DFT results

Compound & Symmetry & Theory & Mean atomic volume [Å³ per atom] \\
\hline
ThN2 (thorium dinitride) & No. 12 & DFT (r2SCAN) & 15.6 \\
CuNi14CoTh16N32 & No. 79 & DFT (r2SCAN) & 12.8 \\